At the r²SCAN+rVV10 level, WPtS3Se (space group P3m1) (remark: without LO-TO splitting) shows a highest-frequency Γ mode without LO–TO splitting of 355 cm⁻¹. According to DFT-r2SCAN, AgRuGa (space group Pmmm) (remark: without LO-TO splitting) has a highest-frequency Γ mode without LO–TO splitting of 309 cm⁻¹.